{"compound": "beta-Ge3N4", "space_group": "P63/m", "method": "TPSS", "remark": "doubtful: it includes the strain energy of another functional's geometry", "E_f [eV per atom]": 0.03, "experiment": "Ge3N4 (phase not stated): formation enthalpy = -61.9 kJ/mol (298 K)"}
{"compound": "ScInN2", "space_group": "#141", "method": "r2SCAN+rVV10", "remark": "doubtful: it includes the strain energy of another functional's geometry", "E_f [eV per atom]": -1.12}
{"compound": "Sc4Se3Te3", "space_group": "#10", "method": "rev-vdW-DF2", "E_f [eV per atom]": -1.45}
{"compound": "NbTi3O8", "space_group": "#12", "method": "r2SCAN", "E_f [eV per atom]": -3.23}
{"compound": "MAX-phase Mo2GaC", "method": "revTPSS", "E_f [eV per atom]": -0.21}
{"compound": "Ga4P2AsSb", "space_group": "Cm", "method": "PBE+D3", "E_f [eV per atom]": -0.30}
{"compound": "B1 HfC", "method": "r2SCAN", "E_f [eV per atom]": -1.18, "experiment": "formation enthalpy = -230.3 kJ/mol (B1, 298 K)"}
{"compound": "SrCaHf2O6", "space_group": "P4/mmm", "method": "LDA", "E_f [eV per atom]": -3.70}
{"compound": "Rb2CuSbCl6", "space_group": "#164", "method": "PBE+D3", "remark": "doubtful: it includes the strain energy of another functional's geometry", "E_f [eV per atom]": -1.34}
{"compound": "PdAuSn8", "space_group": "C222", "method": "PBEsol", "remark": "doubtful: it includes the strain energy of another functional's geometry", "E_f [eV per atom]": -0.19}
{"compound": "Nb2PtNiSi2", "space_group": "P21/m", "method": "PBE", "E_f [eV per atom]": -0.77}
{"compound": "IrCoSi2", "space_group": "#31", "method": "PBE", "E_f [eV per atom]": -0.59}
{"compound": "TaNbC2", "space_group": "#156", "method": "r2SCAN", "E_f [eV per atom]": -0.60}
{"compound": "CoAl3", "space_group": "#221", "method": "PBEsol", "E_f [eV per atom]": -0.22, "experiment": "CoAl3 (phase not stated): formation enthalpy = -0.395 eV/atom (298 K)"}
{"compound": "Tl3I2Br", "space_group": "#187", "method": "PBEsol", "E_f [eV per atom]": -0.77}
{"compound": "SnGeSe2", "space_group": "#8", "method": "PW91", "E_f [eV per atom]": -0.33}